{"compound": "O dangling bond (backed by one Si) with added F near the interface of SiO2 on Si(001)", "system": "4.0 Å into the amorphous SiO2 from interface 1", "method": "HSE06", "remark": "one site in one model; a lower structure may be missing; the passivant doesn't stay bonded at the defect; the defect moves or rebonds away from this site; this method missed its lab check", "(-1/-2) charge transition level above the Si VBM [eV]": 0.55}
{"compound": "a Si vacancy near the interface of HfSiO4 on Si(001)", "system": "4.6 Å into the Si from interface 1, the upper (001) face of Si against HfSiO4, at a site bonded to 4 Si", "method": "HSE06", "remark": "one site in one model; a nearby site is lower; a lower state of another sort isn't counted; not converged with the cell's size; this method missed its lab check", "(+1/0) charge transition level above the Si VBM [eV]": 0.01, "E_CBM(Si) − ε(+1/0) [eV]": 1.11, "+1/0 trap level above the valence band edge of amorphous HfSiO4 [eV]": 2.82, "thermodynamic transition level (+1/0), energy below the conduction band minimum of amorphous HfSiO4 [eV]": 3.08, "(0/-1) charge transition level above the Si VBM [eV]": 0.79, "E_CBM(Si) − ε(0/-1) [eV]": 0.33}
{"compound": "dangling bond on a Si atom back-bonded to three Si atoms, with S added, near the interface between HfO2 and Si(001)", "system": "0.6 Å into the Si from interface 1, the upper (001) face of Si against HfO2", "method": "HSE06", "remark": "one site in one model; one charge is only metastable; a lower structure may be missing; the passivant also bonds to other atoms; the defect moves or rebonds away from this site; a nearby site is lower; a lower state of another sort isn't counted; its depth differs with its charge; this method missed its lab check", "(0/-1) charge transition level above the Si VBM [eV]": 1.22}